Simulation summary

Formula, Space group, System, observed, Theory, Remark, Result
Mn3Si4, "I4/mmm, No. 139", "spin-polarized, FM", -, DFT-LDA, doubtful, largest local magnetic moment (spin contribution) 0.000 Bohr magnetons
MgAl, "C2/m, No. 12", -, -, PET-OMat-S (machine-learned potential), -, formation enthalpy 0.02 eV atom⁻¹
WC-type ZrSe, "P-6m2, No. 187", -, -, GFN1-xTB (tight binding), -, elastic constant C13 30.78 GPa; elastic constant C33 96.31 GPa; elastic constant C44 23.53 GPa; ν (Hill average) 0.267; longitudinal wave speed cL in a polycrystal 3.697 km s⁻¹; transverse elastic wave velocity in the polycrystal 2.086 km s⁻¹
Mo4Cu3, "Fmmm, No. 69", [001] axis strained uniaxially by +1.2%, -, DFT (r2SCAN), -, calculated band-gap energy 0.00 eV
Li2HPSe4, "P1, No. 1", -, -, evGW@r2SCAN, -, calculated Eg^dir 3.838 eV
NiSe2, "P6_3/mmc, No. 194", -, "NiSe2 (Pa-3): formation enthalpy = -115.5 kJ/mol (298.15 K, direct reaction calorimetry)", DFT-LDA, doubtful: it includes the strain energy of another functional's geometry, formation enthalpy -0.06 eV atom⁻¹
GaAl4AsSb4, "Imm2, No. 44", -, -, DFT (r2SCAN), -, conduction-band effective mass 0.12 m_0
vacancy-ordered double perovskite Cs2SnCl6, -, -, -, BLYP, -, bulk modulus B0 7 GPa
CsAgGeF6, P312, -, -, PET-MAD-S 1.6 (machine-learned potential), -, polycrystalline shear modulus in the Voigt-Reuss-Hill approximation 5.31 GPa; isotropic Young's modulus in the Voigt–Reuss–Hill (VRH) scheme 14.94 GPa; elastic constant C11 45.30 GPa; elastic constant C12 39.91 GPa; elastic constant C13 16.94 GPa; elastic constant C33 26.10 GPa
LuF3, "Pm-3m, No. 221", [001] axis strained uniaxially by -1.2%, -, WC, -, V/N 19.2 A^3/atom
TiV3SSe7, "Pm, No. 6", -, -, HSE12s, -, net magnetization 0.25 μB/atom
CoPd5, "C2/m, No. 12", -, -, DFT (PBEsol), -, net magnetization 0.64 μB/atom